Crystal, Functional, Remark, Q along [001] (formation + migration) [eV]
Cu self-diffusion along the Σ13 (320)[001] symmetric tilt grain boundary in fcc Cu, RPBE, the same calculation in r2SCAN missed its lab check, 0.58